r²SCAN run on added Ti atom in a-HfO2, total cell charge +1, mean over cells of the lowest-energy site (remark: this method missed its lab check; a learned potential made the glass; an electronic state is unsure; charge or spin leaves the guest in some cells) finished: nearest-neighbour distance from Ti = 1.99 angstrom
r²SCAN run on Si (Fd-3m), substitutional Ti on the Si site at the 90° Shockley partial dislocation, Burgers vector 1/6⟨112⟩, line along ⟨110⟩, glide plane (111), core structure: glide set, with the single-period reconstruction, one defect per 15.4 Å of line finished: d_min(Ti–X) in bulk, X = any neighboring atom, charge state 0 = 2.50 angstrom, Löwdin charge of Ti in the bulk, charge state 0 = 0.92 e, ΔV_rel (bulk, q = 0) = 9.2 Å3
r²SCAN run on an extra Ti atom in hydrogenated amorphous silicon carbonitride (SiCN:H) with 39% H, charge +2, mean over cells' lowest sites (remark: this method missed its lab check; the glass is a bond-switching model) finished: nearest-neighbour distance from Ti = 1.92 angstrom